Simulation summary

Crystal	Space group	Theory	Result
LaYMgAg	F-43m, No. 216	r²SCAN	lightness in the CIE L*a*b* color space 74; colour parameter a* 3; yellowness (b*) 0.00; chroma C* 3
NaCaScCl6	P-31c, No. 163	r2SCAN+rVV10	ab-plane hole mass 10 m0; hole effective mass along c 1.1 m0
C6H9BrN4O	P-1, No. 2	r2SCAN+rVV10	electron effective mass m* 2.90 m0
AgBiCdF6	P-6	r2SCAN shifted to the HSE06 gap	long-wavelength limit of the optical refractive index n∞ 1.77; electronic contribution to the dielectric constant 3.13; refractive index n (λ = 589 nm) 1.79; long-wavelength birefringence 0.021; birefringence at 589 nm 0.021; νd 46
Sc3Ir4Zn	P4/mmm	r²SCAN	ρλ along the worst axis 17.1 ×10⁻¹⁶ Ω m²
Rb3LiMg2Cl8	P-3m1, No. 164	HSE06	computed direct gap Eg^dir 6.41 eV; computed band gap with SOC 6.40 eV
KBi(NO3)Cl3	P2_1/c, No. 14	r²SCAN	r2SCAN band gap before spin-orbit correction 3.90 eV
C15H16ClCuN3O2	P-1, No. 2	r2SCAN+rVV10	μ_0M_s 0.033 T
C3H8NO6PZn	P21/c	r2SCAN+rVV10 shifted to the HSE06 gap	refractive index along the c axis at 589 nm 1.58; refractive index along the b axis at 589 nm 1.61; refractive index along the a axis at 589 nm 1.62
TaRh2Te6	C2/m, No. 12	r2SCAN+rVV10	ρλ along the worst axis 40.0 ×10⁻¹⁶ Ω m²
Tl3YNp2Se6	C2/m, No. 12	r2SCAN+rVV10	n(Tl 6s) per atom summed over filled states 1.9; centre of gravity of the occupied Tl 6s states with respect to the top of the valence band -5.23 eV; n(Tl 6p) per atom summed over filled states 0.9; n(Y 4d) per atom summed over filled states 1.8; n(Np 6d) per atom summed over filled states 1.9; n(Np 5f) per atom summed over filled states 4.2
Nb2W4Si5	Ibam, No. 72	r²SCAN	average interband ε₂ between 800 and 2500 nm 47
Lu3ScO6	R-3, No. 148	r²SCAN	EFG tensor eigenvalue Vzz for Lu -16.7 ×10²¹ V/m²; EFG asymmetry parameter η at the Lu site 0.47; magnitude of the Lu quadrupole coupling constant 1411 MHz; highest-frequency Lu NQR line 295 MHz
Ca2Pd4AuAs3	P-4m2	r²SCAN	σ_abs/V for a small spherical nanoparticle in water at λ = 400–700 nm 27 μm²/μm³; σ_abs/V for a small spherical nanoparticle in water at λ = 700–1350 nm 7.1 μm²/μm³
Ba2LaYS4	P2/m	r2SCAN+rVV10	cell volume per atom 27.0 Å³ per atom
V6NiSb	Pm-3, No. 200	r²SCAN	rigidity modulus 89.9 GPa; elastic modulus 233 GPa; Poisson ratio 0.29; ρ_calc 7.32 g cm⁻³; bulk modulus under hydrostatic loading 189 GPa; universal elastic anisotropy (AU) 0.15